Calculated properties

When an O atom (neighbours Ga at 1.84 Å (which has 3 O), In at 2.09 Å (5 O), Zn at 2.16 Å (4 O), In at 2.39 Å (7 O); 2.54 Å from the defect) at an O vacancy holding one H (charge -1; as H on metal; the missing O was bonded to 1 In, 1 Ga and 1 Zn; nearest metals Ga at 1.7 Å, In at 2.2 Å, Zn at 2.4 Å, Zn at 3.1 Å and Zn at 3.2 Å) in amorphous In-Ga-Zn-O (In:Ga:Zn = 1:1:2) is calculated with LAK ΔSCF on r2SCAN geometries (remark: not checked against measurements; a learned potential made the glass; it may ionize in a larger cell; metals trap two of the electrons, and in HSE06 such forms are almost never as stable as charge +1; without the cell's charged background, about 0.2 eV higher per unit of positive charge), the core-electron binding energy shift ΔCEBE of O 1s from the O mean in the defect-free film is -0.52 eV.
We ran LAK ΔSCF on r2SCAN geometries on an O atom (neighbours Zn at 1.92 Å (which has 3 O), Zn at 1.94 Å (4 O), In at 2.13 Å (6 O); 3.17 Å from the defect) at interstitial H (charge -1; as H on metal; nearest metals Zn at 1.7 Å, Zn at 1.7 Å, Zn at 1.7 Å, Zn at 3.3 Å and Zn at 3.4 Å) in amorphous In-Zn-O with In:Zn = 1:5 (remark: not checked against measurements; a learned potential made the glass; usually not the lowest form at this charge; without the cell's charged background, about 0.2 eV higher per unit of positive charge) and found that its core-electron binding energy shift ΔCEBE of O 1s from the O mean in the defect-free film is -0.64 eV.
When an O atom (bonded to 3 Al at 1.82 to 2.13 Å and 1 In at 2.13 Å; bonded to the added In; 4.0 Å into the amorphous Al2O3 from the interface) at In on Al's site (charge 0; 5.1 Å into the amorphous Al2O3 from the interface) in a stack of amorphous Al2O3 on amorphous InGaZnO4 is calculated with PBEsol ΔSCF on HSE06 geometries (remark: atoms' shifts narrowly missed their lab check; one small model of the interface), the O 1s core-level shift relative to the same atom in the defect-free structure is 0.34 eV, the initial-state contribution to the O 1s core-level shift relative to the same atom without the defect is 0.75 eV and the final-state relaxation contribution to the O 1s BE shift vs. the same atom with no defect is -0.41 eV.
When an O atom (bonded to 3 Si at 1.76 to 1.88 Å; 2.6 Å from the defect's centre; 1.6 Å into the Si0.75Ge0.25 from the interface) at interstitial H (charge +1; 0.4 Å into the amorphous SiO2 from the interface) in a stack of SiO2 on Si0.75Ge0.25(001) biaxially strained to the Si lattice constant is calculated with r2SCAN ΔSCF on HSE06 geometries (remark: atoms' shifts narrowly missed their lab check; one small model of the interface; the alloy is an ordered stand-in; includes a wider rearrangement of the stack; a final state kept from drawing electrons into an empty level; includes this model's interface dipole), the O 1s core-electron binding energy shift (ΔCEBE), zeroed at the interior average of the amorphous SiO2 film without the defect is 0.49 eV.
We ran HSE06 ΔSCF on r2SCAN geometries on Ag on Hf's site in HfZrO4 (Pc) (polar orthorhombic phase, Hf and Zr in alternate (001) planes, charge -1, atom: O with 2 Zr at 2.06 to 2.17 Å, 1 Hf at 2.09 Å and 1 Ag at 2.58 Å, 2.6 Å from the defect) (remark: such values missed their lab check) and found that its ΔE_B(O 1s) relative to the same site in the perfect lattice is -0.82 eV and its O 1s core-level shift with respect to the site-averaged pristine bulk value is -0.57 eV.
When an O atom (neighbours In at 2.18 Å (which has 5 O), In at 2.26 Å (5 O), In at 2.31 Å (6 O), In at 2.35 Å (5 O); 2.15 Å from the defect) at an O vacancy (charge +2; the missing O was bonded to 2 In and 1 Zn; nearest metals Zn at 1.9 Å, In at 1.9 Å, In at 2.3 Å, In at 3.1 Å and In at 3.2 Å) in amorphous In-Ga-Zn-O (In:Ga:Zn = 4:1:1) is calculated with LAK ΔSCF on r2SCAN geometries (remark: not checked against measurements; a learned potential made the glass; without the cell's charged background, about 0.2 eV higher per unit of positive charge), the core-electron binding energy shift ΔCEBE of O 1s from the O mean in the defect-free film is -0.16 eV.
When an O atom (bonded to 1 H at 0.97 Å, 1 Si at 1.70 Å and 1 Ga at 1.94 Å; bonded to the added H; 1.1 Å into the amorphous SiO2 from the interface at the Ga face (0001) of GaN) at an O vacancy with added H (charge +3; 1.6 Å into the amorphous SiO2 from the interface at the Ga face (0001) of GaN) in a stack of SiO2 on polar-face GaN is calculated with r2SCAN ΔSCF on HSE06 geometries (remark: atoms' shifts narrowly missed their lab check; one small model of the interface; atoms move off their sites; the passivant doesn't stay bonded at the defect), the O 1s core-level shift relative to the same atom in the defect-free structure is 4.56 eV.
We ran r2SCAN ΔSCF on HSE06 geometries on an O atom (bonded to 3 Al at 1.72 to 1.91 Å; 4.0 Å from the defect's centre; 3.4 Å into the amorphous Al2O3 from the interface at the N face (000-1) of GaN) at interstitial H (charge -1; 5.2 Å into the amorphous Al2O3 from the interface at the Ga face (0001) of GaN) in a stack of Al2O3 layer on the (0001) surface of GaN (remark: atoms' shifts narrowly missed their lab check; one small model of the interface; the glass has partly ordered; atoms move off their sites) and found that its O 1s core-electron binding energy shift (ΔCEBE), zeroed at the interior average of the amorphous Al2O3 film without the defect is -0.99 eV.
We ran LAK ΔSCF on r2SCAN geometries on an O atom (neighbours Ga at 1.88 Å (which has 4 O), Ga at 1.92 Å (4 O), Ga at 1.95 Å (5 O); 2.45 Å from the defect) at an O vacancy holding one H (charge -1; as H on metal; the missing O was bonded to 2 Ga and 1 Zn; nearest metals Ga at 1.3 Å, Ga at 1.7 Å, Zn at 2.1 Å, Ga at 3.0 Å and Ga at 3.5 Å) in amorphous In-Ga-Zn-O (In:Ga:Zn = 1:4:1) (remark: not checked against measurements; a learned potential made the glass; metals trap two of the electrons, and in HSE06 such forms are almost never as stable as charge +1; without the cell's charged background, about 0.2 eV higher per unit of positive charge) and found that its core-electron binding energy shift ΔCEBE of O 1s from the O mean in the defect-free film is 0.66 eV.
When an O atom (of a hydroxyl; neighbours Ga at 1.87 Å (which has 5 O), Zn at 2.05 Å (4 O); H at 1.022 Å; 1.02 Å from the defect) at interstitial H (charge +1; as a hydroxyl; nearest metals Ga at 2.4 Å, Ga at 2.5 Å, Zn at 2.6 Å, Zn at 2.7 Å and Ga at 2.9 Å) in amorphous In-Ga-Zn-O (In:Ga:Zn = 1:3:6) is calculated with r2SCAN ΔSCF (remark: a learned potential made the glass; without the cell's charged background, about 0.2 eV higher per unit of positive charge), the core-electron binding energy shift ΔCEBE of O 1s from the O mean in the defect-free film is 1.22 eV.
We ran HSE06 ΔSCF on an O atom (bonded to 2 Si at 1.62 to 1.69 Å with an angle of 154°; 2.2 Å from the defect's centre; 1.9 Å into the Si from the interface) at a Si vacancy (charge -1; spin moment 1 μB; 2.1 Å into the Si from the interface) in a stack of SiO2/Si(001) stack stretched biaxially by 1.5% (remark: atoms' shifts narrowly missed their lab check; one small model of the interface; the mean of any spin-split line; atoms move off their sites; includes this model's interface dipole) and found that its O 1s core-electron binding energy shift (ΔCEBE), zeroed at the interior average of the amorphous SiO2 film without the defect is -2.43 eV.
When an O atom (of a hydroxyl; neighbours Zn at 1.93 Å (which has 4 O), Zn at 1.96 Å (4 O); H at 0.985 Å; 0.99 Å from the defect) at interstitial H (charge -1; as a hydroxyl; nearest metals Zn at 2.4 Å, In at 2.5 Å, Zn at 2.6 Å, Zn at 3.0 Å and In at 3.0 Å) in amorphous In-Ga-Zn-O (In:Ga:Zn = 2:1:2) is calculated with HSE06 ΔSCF on r2SCAN geometries (remark: a learned potential made the glass; it may ionize in a larger cell; metals trap two of the electrons, and in HSE06 such forms are almost never as stable as charge +1; includes a lasting rearrangement of the glass; without the cell's charged background, about 0.2 eV higher per unit of positive charge), the core-electron binding energy shift ΔCEBE of O 1s from the O mean in the defect-free film is 0.79 eV.
When an O atom (bonded to 1 Si at 1.61 Å, 1 Hf at 2.17 Å and 1 Zr at 2.35 Å; 4.1 Å from the defect's centre; 0.1 Å into the amorphous SiO2 from the interface) at an O vacancy (charge +2; 3.0 Å into the orthorhombic Hf0.5Zr0.5O2 from the interface) in a stack of orthorhombic Hf0.5Zr0.5O2(100) on amorphous SiO2 is calculated with r2SCAN ΔSCF on HSE06 geometries (remark: atoms' shifts narrowly missed their lab check; one small model of the interface; the alloy is an ordered stand-in), the O 1s core-level shift relative to the same atom in the defect-free structure is 1.29 eV.
We ran HSE06 ΔSCF on r2SCAN geometries on an O atom (neighbours Ga at 1.87 Å (which has 5 O), In at 2.09 Å (5 O), In at 2.12 Å (5 O); 2.28 Å from the defect) at an O vacancy (charge +2; the missing O was bonded to 2 In and 2 Ga; nearest metals Ga at 2.0 Å, Ga at 2.1 Å, In at 2.4 Å, In at 2.5 Å and Ga at 3.2 Å) in amorphous In-Ga-O with In:Ga = 1:1 (remark: not checked against measurements; a learned potential made the glass; without the cell's charged background, about 0.2 eV higher per unit of positive charge) and found that its core-electron binding energy shift ΔCEBE of O 1s from the O mean in the defect-free film is -0.16 eV.
When an O atom (neighbours Ga at 1.86 Å (which has 5 O), Zn at 2.03 Å (5 O), In at 2.10 Å (6 O); 2.85 Å from the defect) at interstitial H (charge -1; as H on metal; nearest metals Zn at 1.7 Å, Zn at 2.0 Å, In at 2.4 Å, In at 2.8 Å and Ga at 3.6 Å) in amorphous In-Ga-Zn-O (In:Ga:Zn = 2:3:1) is calculated with LAK ΔSCF on r2SCAN geometries (remark: not checked against measurements; a learned potential made the glass; usually not the lowest form at this charge; includes a lasting rearrangement of the glass; without the cell's charged background, about 0.2 eV higher per unit of positive charge), the core-electron binding energy shift ΔCEBE of O 1s from the O mean in the defect-free film is -1.15 eV.
We ran HSE06 ΔSCF on r2SCAN+rVV10 geometries on an O atom (in C4H10AlO; bonded to C and Al, and to Al of the surface) of reacted AlMe2(OiPr) (split into C4H10AlO (on Al and N) and CH3 (on Al)) on bare AlN(10-10) (coverage 0.59 per nm²) (remark: not checked against measurements; other products may be lower) and found that its ΔE_B(O 1s) relative to gas-phase Al(CH3)2(OiPr) (O bonded to C and Al) is 0.41 eV.